First-principles data

At the DFT (r2SCAN) level, a-HfO2–BaO–TiO2 (51 mol% HfO2, 40 mol% BaO, 9 mol% TiO2) (remark: a learned potential made the glass) shows a static relative permittivity of 15.7.

According to DFT (r2SCAN), a-Al2O3–SrO (48.1 mol% Al2O3, 51.9 mol% SrO) (remark: a learned potential made the glass) has a static relative permittivity of 9.93.

According to DFT (r2SCAN), a-SnO2–In2O3–Al2O3 (71 mol% SnO2, 18.7 mol% In2O3, 10.3 mol% Al2O3) (remark: a learned potential made the glass) has a static relative permittivity of 13.8.

According to DFT (r2SCAN), amorphous In52Zn25Ga13W10 oxide (remark: a learned potential made the glass) has a static relative permittivity of 17.2.

At the DFT (r2SCAN) level, amorphous C35H30Si21N14 at 2.013 g/cm³ (remark: a learned potential made the glass) shows a static relative permittivity of 7.18.

At the DFT (r2SCAN) level, a-HfO2–TiO2–Ta2O5 (58.5 mol% HfO2, 39 mol% TiO2, 2.6 mol% Ta2O5) (remark: a learned potential made the glass) shows a static relative permittivity of 23.9.

According to DFT (r2SCAN), a-HfO2-Y2O3-La2O3 (molar ratio 86.4:10.8:2.8) (remark: a learned potential made the glass) has a static relative permittivity of 19.3.

At the DFT (r2SCAN) level, a-SiO2–BaO–B2O3–Y2O3 (65.1 mol% SiO2, 20.6 mol% BaO, 7.4 mol% B2O3, 6.9 mol% Y2O3) (remark: a learned potential made the glass) shows a static relative permittivity of 7.52.